Calculations on PaFeBiO<sub>6</sub> (Cmm2, #35) with r2SCAN+U yield a formation energy of -2.31 eV per atom.
With r2SCAN, we obtain for 6H-perovskite Ru<sub>2</sub>HoBa<sub>3</sub>O<sub>9</sub> a formation energy of -2.54 eV per atom.
Calculations on KLiFe2I8 (C2/m) with r2SCAN+U+rVV10 yield a formation energy of -0.65 eV per atom.
Calculations on CaNiSi2O6 (C2/c) with r2SCAN+U yield a formation energy of -2.88 eV per atom.
With r2SCAN, we obtain for La<sub>4</sub>Si<sub>3</sub> (I-43d, #220) a formation energy of -0.76 eV per atom.
With r2SCAN+rVV10, we obtain for TaMn<sub>2</sub>Te<sub>3</sub> (P2<sub>1</sub>/m, #11) a formation energy of -0.37 eV per atom.
Calculations on Ag<sub>3</sub>Ca<sub>4</sub> (R-3m, #166) with r2SCAN yield a formation energy of -0.21 eV per atom.
Calculations on MnMoSrP<sub>2</sub> (I-4m2, #119) with r2SCAN yield a formation energy of -0.83 eV per atom.